First-principles data

* ZrSi2 (Cmcm), Hf on Zr's site: DFT-r2SCAN Bader charge on Hf 1.48 e, magnetic moment on the Hf atom 0 μB, relaxation volume -1.6 Å³, minimum Hf-Si distance 2.71 Å
* m-hafnium oxide, complex formed by Hf-site Ba and a vacant O site (BaHf–VO), charge 0, on the O site with 3 Hf at 2.04 to 2.14 Å, atom: Hf with 6 O at 2.01 to 2.15 Å, 2.3 Å from the defect: DFT-r2SCAN Hf Bader charge q (ground state) 2.58 e, Δq_Bader(Hf) relative to the pristine bulk -0.07 e
* one Hf atom on free-standing monolayer 1H-MoSe2 with two neighbouring empty Se columns, where it lands: r²SCAN+rVV10 Bader charge of Hf 1.40 e, μ_Hf (Hirshfeld) 0.00 μB, total spin moment M_tot 0.0 μB, minimum Hf–Se distance 2.62 Å, minimum Hf–Mo distance 2.63 Å
* bare (100) face of diamond, reconstructed 2×1 with symmetric dimers, Hf atom (bonded to 4 Cl, and to C of the surface) of intact adsorbed HfCl4, coverage 0.99 per nm²: r²SCAN on r²SCAN+rVV10 geometries (remark: a lower magnetic state wasn't used) ground-state q_Bader(Hf) 2.31 e
* amorphous InGaZnO4 with 6.9 OH groups/nm², Hf atom (in C4H12HfN2; bonded to 2 N, and to 3 O of the surface) of the adsorbed product of the step O-H* + O-Hf(NMe2)3* → (O)2Hf(NMe2)2* + HNMe2 (earlier: Hf(NMe2)4 binds at O-H and loses NMe2 as HNMe2), coverage 0.86 per nm²: r²SCAN on r²SCAN+rVV10 geometries (remark: one small patch, and a learned potential made the glass; the surface is metastable, as it has a lower form; the product may have lower forms) ground-state q_Bader(Hf) 2.48 e, final-state Bader charge of Hf, including the core-hole charge 2.56 e, increase in the adsorbate's Bader electron population with the core hole (an overestimate of the charge transfer) 0.55
* copper (Fm-3m, No. 225), (100) cleavage with Hf replacing Cu atoms at the fracture plane, 3.92 Hf per nm² or 1 per 4 primitive cells of the plane, neutral cell, cut between atomic planes 1.79 Å apart, with Hf in the crystal before cleaving: DFT-r2SCAN Bader charge on Hf 1.48 e, minimum Hf-Cu distance 2.527 Å, expansion perpendicular to the sheet 0.34 Å
* hydroxylated (0001) surface of wurtzite ZnO with 5.6 bridging OH groups per nm², Hf atom (bonded to 3 N and C, and to 2 O of the surface) of intact adsorbed HfCp(NMe2)3, coverage 0.92 per nm²: r²SCAN on r²SCAN+rVV10 geometries (remark: the slab has an unscreened polarization field; partly dissociated, with a bond stretched by over 18%; a bond of the surface opens) ground-state q_Bader(Hf) 2.48 e, final-state Bader charge of Hf, including the core-hole charge 2.47 e, increase in the adsorbate's Bader electron population with the core hole (an overestimate of the charge transfer) 0.27
* hexagonal La2O3 with a bare (0001) surface, Hf atom (bonded to 4 Cl, and to O of the surface) of intact adsorbed HfCl4, coverage 0.83 per nm²: r²SCAN on r²SCAN+rVV10 geometries ground-state q_Bader(Hf) 2.39 e
* (010)-oriented monoclinic HfO2 between two (001)-oriented TiN electrodes, Hf atom (bonded to 1 H at 1.97 Å and 6 O at 2.10 to 2.20 Å; bonded to the added H; 5.3 Å into the monoclinic HfO2(010) from the electrode's outer plane) at interstitial H (4.2 Å into the monoclinic HfO2(010) from the electrode's outer plane) in a stack: DFT-r2SCAN (remark: one small model of the interface; the stack has a lower, rebuilt form; includes a wider rearrangement of the stack; atoms move off their sites) q_Bader(Hf) in the ground state 2.66 e
* W(001)/Hf0.5Zr0.5O2/W(001) heterostructure with Hf0.5Zr0.5O2 in the orthorhombic phase, Hf atom (bonded to 5 O at 2.10 to 2.23 Å, 1 F at 2.17 Å and 1 W at 3.74 Å; bonded to the added F; 2.6 Å into the orthorhombic Hf0.5Zr0.5O2 from the electrode's outer plane that the polarization points towards) at F on O's site (2.1 Å into the orthorhombic Hf0.5Zr0.5O2 from the electrode's outer plane that the polarization points towards) in a stack: DFT-r2SCAN (remark: one small model of the interface) q_Bader(Hf) in the ground state 2.34 e, number of electrons gained by the core-ionized atom in bands within ~1 eV of E_F 0.68